M06 run on sodium gallium aluminum oxide (Na2GaAlO4) (I-4, tetragonal) finished: computed band-gap energy = 6.09 eV
optPBE-vdW run on barium copper gallium germanide (BaCuGaGe2) (I-4m2, tetragonal), lattice fixed to that of BaAgGaGe2 finished: computed band-gap energy = 0.00 eV
HSEsol run on ZnCdAt4 (P222_1, orthorhombic) finished: computed band-gap energy = 2.59 eV
DFT-PBEsol run on orthorhombic tridymite (SiO2) (C2221), -1% biaxial strain in the (100) plane finished: computed band-gap energy = 5.63 eV [experiment: unstrained SiO2 (phase not stated): band gap = 9.0 eV (indirect)]